Calculated properties

Q: What does DD-r2SCANH with spin-orbit coupling give for Zn2NBr in Pna2_1, no. 33?
A: The DD-r2SCANH minimum direct gap minus fundamental gap is 0.00 eV.

Task: estimate the DD-r2SCANH with spin-orbit coupling result for calcium magnesium tungstate (Ca2MgWO6) in R3, no. 146.
Answer: DD-r2SCANH minimum direct gap minus fundamental gap 0.05 eV

Task: estimate the DD-r2SCANH with spin-orbit coupling result for BaPbBr2F2 in P4mm.
Answer: DD-r2SCANH minimum direct gap minus fundamental gap 0.10 eV

Q: What does DD-r2SCANH with spin-orbit coupling give for LiGaTiS4 in I-4, no. 82?
A: The DD-r2SCANH minimum direct gap minus fundamental gap is 0.38 eV.

Task: estimate the DD-r2SCANH with spin-orbit coupling result for γ-CuI in F-43m.
Answer: DD-r2SCANH minimum direct gap minus fundamental gap 0.00 eV

Task: estimate the DD-r2SCANH with spin-orbit coupling result for Li2SnSe3 in Cc, no. 9.
Answer: DD-r2SCANH minimum direct gap minus fundamental gap 0.00 eV

Task: estimate the DD-r2SCANH with spin-orbit coupling result for PbI2 in P-62m.
Answer: DD-r2SCANH minimum direct gap minus fundamental gap 0.41 eV

Q: What does DD-r2SCANH with spin-orbit coupling give for Li4Sr3CaAs4 in P63mc?
A: The DD-r2SCANH minimum direct gap minus fundamental gap is 0.00 eV.